Relaxed structures from a DFT study of Rh on Mg's site in MgO (Fm-3m)

They can include metastable forms and reference structures, such as a clean host or a free molecule. Learned potentials proposed many of the starting structures, and made any amorphous part.

A periodic cell (Mg79O80Rh, charge +1), relaxed in HSE06:
160
Lattice="4.2019 8.4039 -8.4039 8.4039 8.4039 4.2019 8.4039 -8.4039 4.2019" pbc="T T T"
Mg 4.201 6.286 -6.286
O 6.295 6.31 -6.311
Mg 6.319 8.404 -6.287
O 8.407 2.094 -4.202
Mg 10.488 2.119 -4.202
O 2.1 4.202 -4.202
Mg 4.201 4.2 -4.199
O 6.3 4.203 -4.203
Mg 8.4 4.205 -4.203
O 10.512 4.198 -4.203
O 4.201 6.311 -4.206
Mg 6.303 6.301 -4.2
O 8.402 6.304 -4.206
Mg 10.502 6.308 -4.203
O 6.293 8.404 -4.208
Mg 8.405 8.404 -4.202
O 10.502 8.404 -4.205
O 8.402 10.505 -4.206
Mg 10.502 10.501 -4.203
O 10.512 12.61 -4.203
Mg 6.302 0 -2.101
O 8.409 0 -2.11
Mg 10.488 0 -2.085
O 12.605 0.001 -2.135
O 2.093 2.095 -2.093
Mg 4.204 2.104 -2.102
O 6.302 2.101 -2.101
Mg 8.401 2.104 -2.1
O 10.512 2.095 -2.108
Mg 12.605 2.119 -2.084
O 14.699 2.095 -2.109
O 4.2 4.202 -2.099
Mg 6.302 4.202 -2.101
O 8.405 4.202 -2.103
Mg 10.502 4.206 -2.1
O 12.604 4.198 -2.109
Mg 14.707 4.206 -2.099
O 6.302 6.304 -2.101
Mg 8.403 6.301 -2.106
O 10.503 6.303 -2.102
Mg 12.604 6.308 -2.099
O 14.705 6.303 -2.099
Mg 6.302 8.404 -2.101
O 8.401 8.404 -2.107
Mg 10.506 8.404 -2.106
O 12.602 8.404 -2.099
Mg 14.701 8.404 -2.102
O 16.812 8.404 -2.091
Mg 8.403 10.508 -2.106
O 10.503 10.505 -2.102
Mg 12.604 10.501 -2.099
O 14.705 10.505 -2.099
Mg 10.502 12.603 -2.1
O 12.604 12.61 -2.109
Mg 14.707 12.603 -2.099
Mg 6.307 -2.103 0
O 8.407 -2.1 -0.002
Mg 10.503 -2.102 0.003
Rh -0.001 0.001 0
O 2.066 0.001 0
Mg 4.236 0 0
O 6.309 0 -0.002
Mg 8.404 0 0.002
O 10.514 0 -0.005
Mg 12.605 0 0.034
Mg 2.117 2.119 0
O 4.197 2.094 0
Mg 6.307 2.104 0
O 8.407 2.101 -0.002
Mg 10.503 2.103 0.003
O 12.605 2.094 -0.004
Mg 14.707 2.104 0.002
Mg 4.204 4.205 0.001
O 6.304 4.203 0.002
Mg 8.404 4.2 -0.003
O 10.504 4.202 0
Mg 12.605 4.205 0.003
O 14.704 4.202 -0.002
Mg 16.804 4.2 -0.001
Mg 6.301 6.301 -0.002
O 8.403 6.311 0.004
Mg 10.505 6.302 -0.003
O 12.601 6.304 0.002
Mg 14.701 6.301 0
O 16.811 6.311 0
Mg 18.892 6.286 0
Mg 8.404 8.404 -0.034
O 10.494 8.404 0.005
Mg 12.605 8.404 -0.002
O 14.7 8.404 0.002
Mg 16.773 8.404 0
O 18.942 8.404 0
Mg 10.505 10.507 -0.003
O 12.601 10.505 0.002
Mg 14.701 10.508 0
O 4.201 -4.201 2.101
Mg 6.301 -4.198 2.099
O 8.404 -4.206 2.109
Mg 10.506 -4.198 2.1
Mg 4.204 -2.102 2.102
O 6.303 -2.1 2.1
Mg 8.404 -2.096 2.099
O 10.506 -2.1 2.102
Mg 12.605 -2.103 2.106
O 4.197 0.001 2.091
Mg 6.307 0 2.102
O 8.406 0 2.099
Mg 10.503 0.001 2.106
O 12.607 0 2.107
Mg 4.204 2.103 2.102
O 6.303 2.101 2.1
Mg 8.404 2.097 2.099
O 10.506 2.101 2.102
Mg 12.605 2.104 2.106
O 14.706 2.101 2.101
O 4.201 4.202 2.101
Mg 6.301 4.199 2.099
O 8.404 4.207 2.109
Mg 10.506 4.199 2.1
O 12.604 4.203 2.103
Mg 14.706 4.202 2.101
O 16.809 4.203 2.099
O 6.31 6.31 2.109
Mg 8.403 6.286 2.085
O 10.496 6.31 2.109
Mg 12.607 6.301 2.1
O 14.706 6.304 2.101
Mg 16.805 6.301 2.102
O 18.916 6.31 2.093
O 8.403 8.404 2.135
Mg 10.52 8.404 2.085
O 12.599 8.404 2.11
O 8.403 -6.336 4.202
Mg 8.403 -4.166 4.202
O 10.496 -4.206 4.203
O 8.403 -2.096 4.202
Mg 10.506 -2.096 4.203
O 12.607 -2.1 4.206
Mg 8.403 0 4.202
O 10.506 0 4.205
Mg 12.603 0.001 4.202
O 14.715 0 4.208
O 8.403 2.097 4.202
Mg 10.506 2.097 4.203
O 12.607 2.101 4.206
Mg 14.705 2.104 4.2
O 16.807 2.094 4.206
Mg 8.403 4.167 4.202
O 10.496 4.207 4.203
Mg 12.608 4.2 4.203
O 14.708 4.202 4.204
Mg 16.808 4.205 4.199
O 8.403 6.337 4.202
Mg 10.521 6.286 4.202
O 12.601 6.311 4.202
Mg 12.602 -2.102 6.302
Mg 14.69 0.001 6.287
Mg 12.602 2.103 6.302
O 14.714 2.095 6.311
Mg 16.807 2.119 6.286

A periodic cell (Mg79O80Rh, net moment 1 μB), relaxed in HSE06:
160
Lattice="4.2019 8.4039 -8.4039 8.4039 8.4039 4.2019 8.4039 -8.4039 4.2019" pbc="T T T"
Mg 4.201 6.323 -6.278
O 6.297 6.309 -6.301
Mg 8.401 6.305 -6.301
Mg 6.283 8.404 -6.278
O 8.4 8.404 -6.301
Mg 8.401 10.503 -6.301
O 8.405 2.097 -4.204
Mg 10.504 2.1 -4.203
O 2.1 4.202 -4.202
Mg 4.2 4.201 -4.197
O 6.303 4.2 -4.202
Mg 8.404 4.199 -4.204
O 10.507 4.197 -4.204
O 4.2 6.288 -4.175
Mg 6.3 6.302 -4.194
O 8.404 6.299 -4.204
Mg 10.504 6.301 -4.204
O 6.315 8.404 -4.178
Mg 8.403 8.404 -4.201
O 10.505 8.404 -4.204
O 8.404 10.51 -4.204
Mg 10.504 10.507 -4.204
O 10.507 12.611 -4.204
Mg 6.302 0 -2.101
O 8.407 0 -2.101
Mg 10.523 0 -2.077
O 2.094 2.094 -2.101
Mg 4.198 2.097 -2.101
O 6.302 2.098 -2.101
Mg 8.406 2.097 -2.101
O 10.51 2.094 -2.1
Mg 12.605 2.082 -2.076
O 14.701 2.096 -2.099
O 4.199 4.193 -2.095
Mg 6.302 4.197 -2.101
O 8.406 4.193 -2.107
Mg 10.508 4.197 -2.101
O 12.606 4.197 -2.101
Mg 14.703 4.2 -2.099
O 6.302 6.297 -2.101
Mg 8.405 6.293 -2.11
O 10.508 6.299 -2.109
Mg 12.606 6.302 -2.101
O 14.706 6.302 -2.101
Mg 6.302 8.404 -2.101
O 8.409 8.404 -2.114
Mg 10.512 8.404 -2.111
O 12.61 8.404 -2.107
Mg 14.706 8.404 -2.104
Mg 8.405 10.516 -2.11
O 10.508 10.51 -2.109
Mg 12.606 10.507 -2.101
O 14.706 10.506 -2.101
Mg 10.508 12.612 -2.101
O 12.606 12.611 -2.101
Mg 14.703 12.609 -2.099
O 12.605 0 -1.92
Mg 8.406 8.404 -0.061
Mg 6.303 -2.101 0.001
O 8.403 -2.101 0.001
Mg 10.505 -2.1 0.01
Rh -0.001 0.001 0
O 2.122 0 0.001
Mg 4.215 0 0.002
O 6.303 0 0.002
Mg 8.403 0 0.005
O 10.488 0 0.027
Mg 2.101 2.1 0.001
O 4.199 2.097 0.002
Mg 6.303 2.102 0.001
O 8.403 2.102 0.001
Mg 10.505 2.101 0.01
O 12.604 2.117 0.027
Mg 14.704 2.103 0.008
Mg 4.201 4.199 0.002
O 6.301 4.2 0
Mg 8.404 4.201 -0.005
O 10.504 4.202 0
Mg 12.604 4.204 0.005
O 14.707 4.205 0
Mg 16.807 4.206 -0.002
Mg 6.304 6.302 -0.008
O 8.404 6.288 -0.027
Mg 10.503 6.304 -0.01
O 12.605 6.303 -0.001
Mg 14.705 6.303 -0.001
O 16.809 6.308 -0.002
Mg 18.908 6.304 -0.001
O 10.52 8.404 -0.027
Mg 12.605 8.404 -0.005
O 14.705 8.404 -0.002
Mg 16.794 8.404 -0.002
O 18.886 8.404 -0.001
Mg 10.503 10.505 -0.01
O 12.605 10.506 -0.001
Mg 14.705 10.506 -0.001
Mg 12.602 0 0.061
O 8.404 8.404 1.92
O 4.201 -4.201 2.101
Mg 6.305 -4.204 2.099
O 8.403 -4.207 2.101
Mg 10.5 -4.207 2.102
O 6.302 -2.102 2.101
Mg 8.402 -2.102 2.101
O 10.501 -2.105 2.109
Mg 12.603 -2.111 2.11
Mg 6.302 0 2.104
O 8.398 0 2.107
Mg 10.496 0 2.111
O 12.6 0 2.114
O 6.302 2.102 2.101
Mg 8.402 2.103 2.101
O 10.501 2.106 2.109
Mg 12.603 2.112 2.11
O 14.706 2.108 2.101
O 4.201 4.202 2.101
Mg 6.305 4.205 2.099
O 8.403 4.208 2.101
Mg 10.5 4.208 2.102
O 12.602 4.212 2.107
Mg 14.706 4.208 2.101
O 16.81 4.212 2.095
O 6.308 6.309 2.099
Mg 8.403 6.323 2.076
O 10.498 6.311 2.101
Mg 12.602 6.308 2.101
O 14.706 6.307 2.101
Mg 16.81 6.308 2.101
O 18.914 6.311 2.101
Mg 10.485 8.404 2.077
O 12.602 8.404 2.101
O 8.403 -6.285 4.202
Mg 8.403 -4.19 4.202
O 10.501 -4.207 4.204
O 8.403 -2.102 4.202
Mg 10.505 -2.102 4.204
O 12.604 -2.105 4.204
Mg 8.403 0 4.202
O 10.504 0 4.204
Mg 12.605 0 4.201
O 14.693 0 4.178
O 8.403 2.103 4.202
Mg 10.505 2.103 4.204
O 12.604 2.106 4.204
Mg 14.708 2.103 4.194
O 16.808 2.117 4.175
Mg 8.403 4.191 4.202
O 10.501 4.208 4.204
Mg 12.605 4.206 4.204
O 14.705 4.205 4.202
Mg 16.808 4.204 4.197
O 8.403 6.286 4.202
Mg 10.505 6.304 4.203
O 12.603 6.308 4.204
Mg 12.607 -2.098 6.301
O 12.608 0 6.301
Mg 14.726 0 6.278
Mg 12.607 2.099 6.301
O 14.712 2.096 6.301
Mg 16.807 2.082 6.278

A periodic cell (Mg79O80Rh, charge -1, net moment 2 μB), relaxed in HSE06:
160
Lattice="4.2019 8.4039 -8.4039 8.4039 8.4039 4.2019 8.4039 -8.4039 4.2019" pbc="T T T"
Mg 4.201 6.321 -6.321
O 6.301 6.304 -6.304
Mg 6.283 8.404 -6.321
O 8.422 8.404 -6.286
O 8.384 2.117 -4.204
Mg 10.523 2.084 -4.202
O 2.1 4.202 -4.202
Mg 4.198 4.203 -4.201
O 6.3 4.206 -4.202
Mg 8.402 4.201 -4.205
O 10.489 4.222 -4.203
O 4.199 6.288 -4.182
Mg 6.295 6.307 -4.204
O 8.399 6.304 -4.203
Mg 10.497 6.306 -4.203
O 6.314 8.404 -4.183
Mg 8.398 8.404 -4.204
O 10.506 8.404 -4.198
O 8.399 10.505 -4.203
Mg 10.497 10.503 -4.203
O 10.489 12.586 -4.203
Mg 6.302 0 -2.101
O 8.384 0 -2.089
Mg 10.522 0 -2.121
O 2.099 2.101 -2.099
Mg 4.199 2.097 -2.094
O 6.302 2.104 -2.101
Mg 8.405 2.097 -2.108
O 10.505 2.101 -2.102
Mg 12.605 2.084 -2.119
O 14.705 2.101 -2.102
O 4.201 4.199 -2.099
Mg 6.302 4.202 -2.101
O 8.403 4.199 -2.103
Mg 10.509 4.201 -2.106
O 12.604 4.222 -2.085
Mg 14.701 4.201 -2.105
O 6.302 6.301 -2.101
Mg 8.403 6.296 -2.106
O 10.504 6.306 -2.104
Mg 12.604 6.306 -2.093
O 14.703 6.306 -2.101
Mg 16.809 6.307 -2.096
Mg 6.302 8.404 -2.101
O 8.407 8.404 -2.109
Mg 10.509 8.404 -2.103
O 12.609 8.404 -2.103
Mg 14.704 8.404 -2.106
Mg 8.403 10.513 -2.106
O 10.504 10.503 -2.104
Mg 12.604 10.503 -2.093
O 14.703 10.503 -2.101
Mg 16.809 10.502 -2.096
Mg 10.509 12.608 -2.106
O 12.604 12.586 -2.085
Mg 14.701 12.608 -2.106
O 12.604 0 -1.924
Mg 6.307 -2.108 0
O 8.404 -2.1 -0.004
Mg 10.509 -2.097 -0.002
Rh -0.001 0 0
O 2.278 0 0.001
Mg 4.244 0 0.003
O 6.31 0 0.004
Mg 8.406 0 -0.005
O 10.487 0 0.019
Mg 12.603 0 0.043
Mg 2.082 2.084 0.001
O 4.221 2.117 0.002
Mg 6.307 2.109 0
O 8.404 2.101 -0.004
Mg 10.509 2.098 -0.002
O 12.603 2.117 0.02
Mg 14.699 2.097 -0.002
Mg 4.202 4.201 0.003
O 6.305 4.206 0
Mg 8.406 4.203 -0.001
O 10.504 4.202 0
Mg 12.602 4.201 0.001
O 14.704 4.199 0
Mg 16.806 4.203 -0.003
Mg 6.31 6.307 0.002
O 8.405 6.288 -0.02
Mg 10.499 6.307 0.002
O 12.604 6.304 0.004
Mg 14.701 6.296 0
O 16.787 6.288 -0.002
Mg 18.927 6.321 -0.001
Mg 8.406 8.404 -0.043
O 10.521 8.404 -0.018
Mg 12.603 8.404 0.005
O 14.698 8.404 -0.004
Mg 16.764 8.404 -0.003
O 18.731 8.404 -0.001
Mg 10.499 10.502 0.002
O 12.604 10.505 0.004
Mg 14.701 10.513 0
O 8.404 8.404 1.924
O 4.201 -4.201 2.101
Mg 6.307 -4.203 2.106
O 8.404 -4.181 2.086
Mg 10.5 -4.203 2.106
Mg 4.199 -2.097 2.096
O 6.305 -2.098 2.101
Mg 8.404 -2.098 2.094
O 10.504 -2.098 2.104
Mg 12.606 -2.108 2.106
Mg 6.304 0 2.106
O 8.4 0 2.103
Mg 10.499 0 2.103
O 12.601 0 2.109
Mg 4.199 2.098 2.096
O 6.305 2.099 2.101
Mg 8.404 2.099 2.094
O 10.504 2.099 2.104
Mg 12.606 2.109 2.106
O 14.706 2.104 2.101
O 4.201 4.202 2.101
Mg 6.307 4.204 2.106
O 8.404 4.182 2.086
Mg 10.5 4.204 2.106
O 12.605 4.206 2.103
Mg 14.706 4.202 2.101
O 16.807 4.206 2.099
O 6.304 6.304 2.102
Mg 8.404 6.321 2.12
O 10.503 6.304 2.103
Mg 12.603 6.307 2.108
O 14.706 6.301 2.101
Mg 16.809 6.307 2.094
O 18.909 6.304 2.099
Mg 10.486 8.404 2.121
O 12.624 8.404 2.089
O 8.403 -6.124 4.202
Mg 8.403 -4.157 4.202
O 10.52 -4.181 4.203
O 8.403 -2.089 4.202
Mg 10.512 -2.098 4.203
O 12.61 -2.1 4.203
Mg 8.403 0 4.202
O 10.502 0 4.198
Mg 12.611 0 4.204
O 14.694 0 4.183
O 8.403 2.09 4.202
Mg 10.512 2.099 4.203
O 12.61 2.101 4.203
Mg 14.713 2.097 4.204
O 16.809 2.117 4.182
Mg 8.403 4.158 4.202
O 10.52 4.182 4.203
Mg 12.606 4.203 4.205
O 14.708 4.199 4.202
Mg 16.81 4.201 4.201
O 8.403 6.125 4.202
Mg 10.486 6.321 4.203
O 12.625 6.288 4.204
O 12.587 0 6.286
Mg 14.726 0 6.321
O 14.708 2.101 6.304
Mg 16.808 2.084 6.321

A periodic cell (Mg79O80Rh, charge +1), relaxed in DD-r2SCAN (33.3% exact exchange):
160
Lattice="4.1658 8.3316 -8.3316 8.3316 8.3316 4.1658 8.3316 -8.3316 4.1658" pbc="T T T"
O 6.24 6.256 -6.256
Mg 4.165 6.23 -6.23
Mg 6.266 8.332 -6.23
O 8.335 2.076 -4.165
Mg 10.395 2.102 -4.165
O 2.082 4.166 -4.165
Mg 4.165 4.163 -4.162
O 6.246 4.167 -4.167
Mg 8.328 4.169 -4.166
O 10.421 4.162 -4.166
Mg 6.249 6.247 -4.162
O 8.329 6.249 -4.169
O 4.165 6.256 -4.169
Mg 10.413 6.253 -4.166
O 6.24 8.332 -4.171
Mg 8.334 8.332 -4.165
O 10.412 8.332 -4.168
O 8.329 10.414 -4.169
Mg 10.413 10.41 -4.166
O 10.421 12.501 -4.166
Mg 6.248 0 -2.082
O 8.336 0 -2.091
Mg 10.396 0 -2.064
O 12.497 0 -2.113
O 2.074 2.076 -2.075
Mg 4.168 2.085 -2.084
O 6.248 2.082 -2.082
Mg 8.328 2.085 -2.081
O 10.422 2.076 -2.09
Mg 12.497 2.102 -2.064
O 14.572 2.076 -2.09
O 4.164 4.165 -2.081
Mg 6.248 4.166 -2.082
O 8.333 4.165 -2.084
Mg 10.412 4.17 -2.081
O 12.496 4.162 -2.09
Mg 14.581 4.17 -2.08
O 6.248 6.249 -2.082
Mg 8.331 6.247 -2.087
O 10.413 6.249 -2.083
O 14.579 6.249 -2.081
Mg 16.659 6.247 -2.084
Mg 12.496 6.253 -2.081
Mg 6.248 8.332 -2.082
O 8.329 8.332 -2.088
Mg 10.415 8.332 -2.087
O 12.494 8.332 -2.081
Mg 14.575 8.332 -2.084
O 16.667 8.332 -2.074
Mg 8.331 10.416 -2.087
O 10.413 10.414 -2.083
Mg 12.496 10.41 -2.081
O 14.579 10.414 -2.081
Mg 16.659 10.416 -2.084
Mg 10.412 12.494 -2.081
O 12.496 12.501 -2.09
Mg 14.581 12.494 -2.081
Mg 6.252 -2.085 0
O 8.334 -2.082 -0.001
Mg 10.413 -2.085 0.004
Rh -0.001 0 0
O 2.052 0 0
Mg 4.196 0 0.001
O 6.253 0 -0.001
Mg 8.331 0 0.003
O 10.423 0 -0.004
Mg 12.496 0 0.031
Mg 2.101 2.102 0.001
O 4.161 2.076 0.001
Mg 6.252 2.085 0
O 8.334 2.083 -0.001
Mg 10.413 2.085 0.004
O 12.497 2.076 -0.003
Mg 14.581 2.085 0.003
Mg 4.168 4.169 0.001
O 6.25 4.167 0.002
Mg 8.331 4.163 -0.003
O 10.414 4.166 0
Mg 12.496 4.169 0.004
O 14.578 4.165 -0.001
Mg 16.659 4.163 0
Mg 6.247 6.247 -0.002
Mg 10.415 6.247 -0.003
O 12.493 6.249 0.002
Mg 14.575 6.247 0.001
Mg 18.727 6.23 0
O 8.331 6.256 0.004
O 16.666 6.256 0
Mg 8.331 8.332 -0.03
O 10.405 8.332 0.005
Mg 12.497 8.332 -0.002
O 14.574 8.332 0.002
Mg 16.632 8.332 0
O 18.776 8.332 0
Mg 10.415 10.416 -0.003
O 12.493 10.414 0.002
Mg 14.575 10.416 0.001
O 4.165 -4.166 2.083
Mg 6.247 -4.162 2.081
O 8.332 -4.169 2.091
Mg 10.416 -4.162 2.082
Mg 4.169 -2.085 2.085
O 6.249 -2.083 2.082
Mg 8.332 -2.079 2.082
O 10.415 -2.083 2.084
Mg 12.497 -2.085 2.088
O 4.161 0 2.075
Mg 6.253 0 2.085
O 8.334 0 2.082
Mg 10.412 0 2.088
O 12.498 0 2.089
Mg 4.169 2.085 2.085
O 6.249 2.083 2.082
Mg 8.332 2.079 2.082
O 10.415 2.083 2.084
Mg 12.497 2.085 2.088
O 14.58 2.082 2.083
O 4.165 4.166 2.083
Mg 6.247 4.162 2.081
O 8.332 4.17 2.091
Mg 10.416 4.162 2.082
O 12.495 4.167 2.085
Mg 14.58 4.166 2.083
O 16.664 4.167 2.082
Mg 8.331 6.23 2.065
Mg 12.5 6.247 2.082
O 14.58 6.249 2.083
Mg 16.66 6.247 2.085
O 6.256 6.256 2.091
O 10.406 6.256 2.091
O 18.753 6.256 2.076
O 8.331 8.332 2.114
Mg 10.432 8.332 2.065
O 12.491 8.332 2.092
O 8.331 -6.279 4.166
O 10.407 -4.17 4.167
Mg 8.331 -4.134 4.166
O 8.331 -2.079 4.166
Mg 10.415 -2.079 4.167
O 12.498 -2.082 4.17
Mg 8.331 0 4.166
O 10.416 0 4.169
Mg 12.494 0 4.166
O 14.588 0 4.172
O 8.331 2.079 4.166
Mg 10.415 2.079 4.167
O 12.498 2.083 4.17
Mg 14.578 2.085 4.163
O 16.663 2.076 4.17
Mg 8.331 4.134 4.166
O 10.407 4.17 4.167
Mg 12.5 4.163 4.167
O 14.581 4.165 4.168
Mg 16.663 4.169 4.163
Mg 10.432 6.23 4.166
O 8.331 6.279 4.166
O 12.493 6.256 4.166
Mg 14.561 0 6.231
Mg 16.663 2.102 6.231
O 14.587 2.076 6.257

A periodic cell (Mg79O80Rh, net moment 1 μB), relaxed in DD-r2SCAN (33.3% exact exchange):
160
Lattice="4.1658 8.3316 -8.3316 8.3316 8.3316 4.1658 8.3316 -8.3316 4.1658" pbc="T T T"
O 8.33 4.166 -6.248
Mg 4.164 6.265 -6.222
O 6.242 6.254 -6.246
Mg 8.329 6.251 -6.246
Mg 6.231 8.332 -6.222
O 8.328 8.332 -6.245
Mg 8.329 10.413 -6.246
Rh 12.496 0 -4.165
O 8.332 2.08 -4.167
Mg 10.411 2.084 -4.166
O 12.496 2.106 -4.165
Mg 4.164 4.164 -4.16
O 6.248 4.163 -4.165
Mg 8.33 4.163 -4.167
O 10.415 4.162 -4.167
Mg 12.496 4.176 -4.165
Mg 6.245 6.248 -4.157
O 8.331 6.245 -4.167
Mg 10.413 6.247 -4.167
O 12.496 6.247 -4.165
Mg 8.331 8.332 -4.164
O 10.414 8.332 -4.167
Mg 12.496 8.332 -4.165
O 8.331 10.419 -4.167
Mg 10.413 10.416 -4.167
O 12.496 10.416 -4.165
O 10.415 12.501 -4.167
Mg 12.496 12.488 -4.165
O 12.496 14.557 -4.165
O 4.163 6.234 -4.139
O 6.26 8.332 -4.141
Mg 6.247 0 -2.082
O 8.333 0 -2.081
Mg 10.429 0 -2.056
O 2.076 2.076 -2.082
Mg 4.162 2.078 -2.082
O 6.247 2.08 -2.082
Mg 8.333 2.078 -2.082
O 10.419 2.076 -2.082
Mg 12.496 2.067 -2.056
O 14.574 2.078 -2.081
O 4.162 4.157 -2.076
Mg 6.247 4.161 -2.082
O 8.333 4.157 -2.088
Mg 10.417 4.161 -2.082
O 12.497 4.162 -2.081
Mg 14.576 4.164 -2.08
O 16.662 4.166 -2.082
O 6.247 6.242 -2.082
Mg 8.332 6.239 -2.091
O 10.417 6.245 -2.09
Mg 12.497 6.247 -2.082
O 14.579 6.248 -2.082
O 8.336 8.332 -2.095
Mg 10.421 8.332 -2.092
O 12.501 8.332 -2.088
Mg 14.579 8.332 -2.085
Mg 8.332 10.424 -2.091
O 10.417 10.419 -2.09
Mg 12.497 10.416 -2.082
O 14.579 10.415 -2.082
Mg 10.417 12.502 -2.082
O 12.497 12.502 -2.081
Mg 14.576 12.5 -2.08
O 12.496 0 -1.904
Mg 8.333 8.332 -0.058
O 10.413 -4.166 0.001
Mg 6.248 -2.083 0.002
O 8.33 -2.083 0.002
Mg 10.414 -2.082 0.011
O 2.107 0 0.002
Mg 4.176 0 0.003
O 6.248 0 0.002
Mg 8.33 0 0.006
O 10.398 0 0.027
Mg 2.084 2.084 0.002
O 4.163 2.08 0.003
Mg 6.248 2.084 0.002
O 8.33 2.084 0.002
Mg 10.414 2.083 0.011
O 12.495 2.098 0.027
Mg 14.577 2.084 0.009
Mg 4.165 4.163 0.003
O 6.247 4.163 0.001
Mg 8.331 4.164 -0.004
O 10.413 4.166 0.001
Mg 12.495 4.168 0.006
O 14.58 4.168 0.001
Mg 16.662 4.169 -0.001
Mg 6.25 6.248 -0.007
O 8.332 6.234 -0.025
Mg 10.413 6.249 -0.009
O 12.496 6.248 0
Mg 14.578 6.248 0
Mg 18.742 6.248 0
O 16.663 6.252 -0.001
O 10.429 8.332 -0.026
Mg 12.497 8.332 -0.004
O 14.578 8.332 -0.001
Mg 16.65 8.332 -0.001
O 18.719 8.332 0
Mg 10.413 10.414 -0.009
O 12.496 10.415 0
Mg 14.578 10.415 0
Mg 12.493 0 0.06
O 8.331 8.332 1.906
Mg 6.25 -4.168 2.082
O 8.33 -4.17 2.083
Mg 10.41 -4.17 2.084
O 6.247 -2.084 2.084
Mg 8.329 -2.084 2.084
O 10.41 -2.087 2.091
Mg 12.494 -2.092 2.093
Mg 6.247 0 2.087
O 8.325 0 2.089
Mg 10.405 0 2.093
O 12.491 0 2.097
Mg 14.579 0 2.084
O 6.247 2.084 2.084
Mg 8.329 2.084 2.084
O 10.41 2.087 2.091
Mg 12.494 2.093 2.093
O 14.579 2.089 2.084
Mg 6.25 4.168 2.082
O 8.33 4.17 2.083
Mg 10.41 4.171 2.084
O 12.494 4.175 2.09
Mg 14.579 4.171 2.084
O 16.664 4.175 2.078
O 6.253 6.254 2.083
Mg 8.331 6.265 2.058
O 10.407 6.256 2.084
Mg 12.494 6.253 2.083
O 14.579 6.252 2.084
Mg 16.664 6.253 2.084
O 18.751 6.256 2.084
Mg 10.397 8.332 2.058
O 12.493 8.332 2.083
O 14.567 0 4.143
O 16.663 2.098 4.141
O 10.411 -4.17 4.169
Mg 10.414 -2.085 4.169
O 12.496 -2.087 4.169
O 10.412 0 4.169
Mg 12.496 0 4.165
Mg 10.414 2.085 4.169
O 12.496 2.087 4.169
Mg 14.581 2.084 4.159
O 10.411 4.17 4.169
Mg 12.496 4.169 4.169
O 14.578 4.168 4.167
Mg 16.663 4.168 4.162
Mg 10.416 6.248 4.168
O 12.495 6.252 4.169
Mg 12.498 -2.081 6.248
O 12.499 0 6.247
Mg 14.596 0 6.223
Mg 12.498 2.081 6.248
O 14.584 2.078 6.248
Mg 16.662 2.066 6.223
